Computed values

When monoclinic MoTeS<sub>4</sub> [P2/m] is calculated with r2SCAN (remark: doubtful: it includes the strain energy of another functional's geometry), the enthalpy of mixing ΔH<sub>mix</sub> from the R-3m end members TeS<sub>2</sub> and MoS<sub>2</sub> is 7.773 meV/atom.

We ran vdW-DF-cx on rhombohedral MoTe<sub>3</sub>S<sub>8</sub> [R-3m] (remark: doubtful: it includes the strain energy of another functional's geometry) and found that its enthalpy of mixing ΔH<sub>mix</sub> from the R-3m end members TeS<sub>2</sub> and MoS<sub>2</sub> is 51.60 meV/atom.